Simulation summary

Within r²SCAN, the (0001) surface of Ti₅Al₂CN₂ [R3̄m, #166] is found to have a surface energy of 2.27 J/m2.
The (010) surface of orthorhombic KNbO₃ was studied in r²SCAN, where its surface energy equals 0.98 J/m2.
The (221) surface of CsCl-type CaPd was studied in r²SCAN+rVV10, where its surface energy equals 1.04 J/m2.
Within r²SCAN, the (101̄) surface of CaBi₄O₈ [P1̄, #2] is found to have a surface energy of 0.01 J/m2.
Within r²SCAN, the (110) surface of TaZn₂Al [P4/mmm, #123] is found to have a surface energy of 2.09 J/m2.
Within r²SCAN, the (110) surface of NaScP₂S₆ [Fdd2, #43] is found to have a surface energy of 0.31 J/m2.
Within r²SCAN, the (101) surface of ZrRhSi₂ [Pnma, #62] is found to have a surface energy of 1.36 J/m2.
Within r²SCAN+rVV10, the (211) surface of Ti₆ON₂ [P4₂/mnm, #136] is found to have a surface energy of 2.79 J/m2.